[r2SCAN+rVV10] a-Si₃N₄ with 4.3 NH₂/nm² and 4.3 NH/nm², reaction N-H* + Mo(NMe2)4 → N-Mo(NMe2)3* + HNMe2 (Mo(NMe2)4 = tetrakis(dimethylamido)molybdenum) at a full inhibitor layer of acetic acid (bound by AcOH + NH2* → C2H3O2* + NH3; 4.3 per nm²), less one molecule per cell,, 1.16 nm² cell (remark: one patch of a glass that a learned potential made; the slab has a lower form): shorter of the two reacting H-N distances at the TS = 1.28 angstrom, longer reacting H-N distance at the transition state = 1.37 angstrom, shorter of the two reacting Mo-N distances at the TS = 2.12 angstrom, longer reacting Mo-N distance at the transition state = 2.77 angstrom
[r2SCAN+rVV10] amorphous HfO2 with 6.7 OH per nm², reaction O-H* + Hf(NMe2)4 → O-Hf(NMe2)3* + HNMe2 (Hf(NMe2)4 = tetrakis(dimethylamido)hafnium) at a full inhibitor layer of pyrrole (bound by pyrrole + OH* → C4H4N* + H2O; 3.3 per nm²), less one molecule per cell,, 1.19 nm² cell (remark: one patch of a glass that a learned potential made): H–N distance between the reacting atoms in the transition state = 1.46 angstrom, Hf–O distance between the reacting atoms in the transition state = 2.79 angstrom, O–H distance between the reacting atoms in the transition state = 1.09 angstrom, Hf–N distance between the reacting atoms in the transition state = 2.10 angstrom
[r2SCAN+rVV10] amorphous SiO₂ surface bearing 4.1 OH groups per nm², reaction O-H* + Hf(NEtMe)4 → O-Hf(NEtMe)3* + HNEtMe (Hf(NEtMe)4 = tetrakis(ethylmethylamido)hafnium) at a full inhibitor layer of (dimethylamino)trimethylsilane (bound by SiMe3(NMe2) + H* → SiC3H9* + C2H7N; 2.8 per nm²), 1.45 nm² cell (remark: an unconfirmed saddle; one patch of a glass that a learned potential made; the slab has a lower form): H–N distance between the reacting atoms in the transition state = 1.03 angstrom, Hf–O distance between the reacting atoms in the transition state = 2.93 angstrom, O–H distance between the reacting atoms in the transition state = 2.07 angstrom, Hf–N distance between the reacting atoms in the transition state = 2.33 angstrom